DFT results

Formula & System & Method & Remark & Result \\
\hline
H-covered Si(001)-2×1 & neutral S atom on Si's site, surface supercell of 2.36 nm² & r2SCAN+rVV10 & the dopant has lost some of that site's bonds & average bond length between S in the second atomic layer and its host neighbors 2.31 Å \\
clean InP(001)-2×4 with mixed dimers & neutral S atom on P's site, 2.77 nm² cell & r2SCAN+rVV10 & - & ⟨d(S–host)⟩ for the bonds of S in the top atomic layer 2.59 Å; average bond length between S in the third atomic layer and its host neighbors 2.64 Å; mean length of the S atom's bonds to the host (in the seventh atomic layer) 2.64 Å \\
clean germanium (001) surface with a 2×1 reconstruction & reaction S (adatom) + Ge (top layer) → S (top layer) + Ge (adatom) (incorporation of an adatom), surface supercell of 2.56 nm² & r2SCAN+rVV10 & - & mean S–host bond length (S as an adatom) 2.27 Å; mean S-host bond distance (S in the surface layer) 2.44 Å \\